r2SCAN meta-GGA run on orthorhombic Co2Fe11Ni2Pt in Pmmm, long dopant–dopant distance finished: density of electronic states g(E) within roughly 0.4 eV on either side of the Fermi level = 0.662 states/eV per atom, spin polarization near the Fermi level = -58.25 %, net μ_spin per cell = 37.74 μ_B, largest local spin magnetic moment μ_spin = 3.083 μ_B
r2SCAN meta-GGA run on tetragonal Ru5Si4Ta(110) surface in P4/mmm, 4.1-Å-thick slab finished: mean NN distance = 2.488 angstrom, film thickness t from the outermost nuclear positions = 2.316 angstrom, minimum distance between any two atoms = 2.449 angstrom
HISS run on monoclinic Ag3BaSb2(110) surface in C2/m, 4.4-Å-thick slab finished: computed lowest direct bandgap = 0.403 eV
r2SCAN meta-GGA run on trigonal HfPd2PtTe8 in P3m1, neutral palladium monovacancy (VPd) (site 1 of 2), calculated in a cell of 36 atoms finished: mean radial displacement of the defect's first coordination shell (positive outward) = 0.014 angstrom, largest displacement magnitude among host-lattice atoms = 0.130 angstrom
MACE-MPA-0 (machine-learned potential) run on LaRu2AlO6 in Pmn21 finished: average volume per atom = 11.2 Å3/atom
r2SCAN meta-GGA run on orthorhombic C4NNa4P3 in Fmm2 finished: formation energy per atom = 0.31 eV/atom
r2SCAN-L run on trigonal PtSc6Sn2 in P31m, neutral native platinum interstitial (Pt_{i}), calculated in a cell of 27 atoms finished: density of electronic states g(E) within roughly 0.4 eV on either side of the Fermi level = 1.074 states/eV per atom
r2SCAN meta-GGA run on cubic GaIrRhZn in F-43m, palladium-on-iridium substitution (PdIr), with 12.5% palladium finished: density of electronic states g(E) within roughly 0.4 eV on either side of the Fermi level = 0.254 states/eV per atom
SOGGA run on tetragonal Fe3IrSi4Sr4 in P-4m2, neutral silicon monovacancy (VSi) (next to 4 Fe), 24-atom supercell, referenced to the pure elements (remark: doubtful: it includes the strain energy of another functional's geometry) finished: E_form = 3.66 eV
DFT (PBEsol) run on La2Pd2Cu in Immm, (100) surface, 9.1 Å film finished: mean NN distance = 2.699 angstrom, film thickness t from the outermost nuclear positions = 6.955 angstrom, minimum distance between any two atoms = 2.547 angstrom
r2SCAN meta-GGA run on In5Ga2AsSb6 in Cm, neutral Ga vacancy (next to 4 Sb), 42-atom cell, from the pure elements finished: E_form = 2.66 eV
BEEF-vdW run on rhombohedral AuBa2N(11-20) surface in R3m, 7.9-Å-thick slab finished: EA = 2.26 eV
HSE06 hybrid DFT run on tetragonal Mg5Pt20Sn2Zn13 in I4, two solute atoms near each other finished: density of electronic states g(E) within roughly 0.4 eV on either side of the Fermi level = 0.184 states/eV per atom
HISS+SOC run on monoclinic AgCuO2(001) surface in P21/c, 4.8-Å-thick slab (remark: doubtful: it includes the strain energy of another functional's geometry) finished: surface energy = 1.19 J m⁻²
HSE06 hybrid DFT run on hexagonal FePd3 in P63/mmc, ruthenium-on-iron substitution (RuFe), substitution level 1/6 finished: density of electronic states g(E) within roughly 0.4 eV on either side of the Fermi level = 0.321 states/eV per atom, spin polarization near the Fermi level = -35.46 %, net μ_spin per cell = 25.21 μ_B, largest local spin magnetic moment μ_spin = 3.838 μ_B
r2SCAN meta-GGA run on tetragonal Ir2LaScTi in I-4m2 finished: average volume per atom = 21.0 Å3/atom
r2SCAN+SOC run on trigonal C3Nb3TaW2 in P3m1, neutral tungsten antisite on the tantalum site (WTa), calculated in a cell of 36 atoms finished: density of electronic states g(E) within roughly 0.4 eV on either side of the Fermi level = 0.368 states/eV per atom
BEEF-vdW run on tetragonal HfN5TiZr3 in I4mm, oxygen-on-nitrogen substitution (ON) (next to 4 Hf and 2 Zr), substitution level 1/25 finished: ΔE_sub = -1.32 eV
DFT (PBEsol) run on monoclinic Ba4Ca3Ge4Mg in Pm finished: formation energy per atom = -0.59 eV/atom
DFT (PBEsol) run on cubic Rh7Ta in Fm-3m, neutral tantalum antisite on the rhodium site (TaRh) (next to 12 Rh), 32-atom host supercell, Rh-rich regime finished: E_form = 0.06 eV
HSEsol run on monoclinic Co2Fe9Mn3Ni in Cm finished: density of electronic states g(E) within roughly 0.4 eV on either side of the Fermi level = 0.412 states/eV per atom, spin polarization near the Fermi level = -51.11 %, largest local spin magnetic moment μ_spin = 3.398 μ_B
DFT (PBEsol) run on Ba2Y2LiCuSe6 in Pm finished: longitudinal acoustic velocity (polycrystalline average) = 3.988 km/s, S-wave velocity of the polycrystalline material = 2.290 km/s, Debye temperature derived from elastic moduli = 254.5 K
TASK run on La2PdCuGe2 in P-6m2, (11-20) surface, 8.6 Å film finished: E_vac − EF = 3.41 eV
DFT (PBEsol) run on orthorhombic Au2LaNi(010) surface in Cmcm, 14.6-Å-thick slab finished: E_vac − EF = 2.73 eV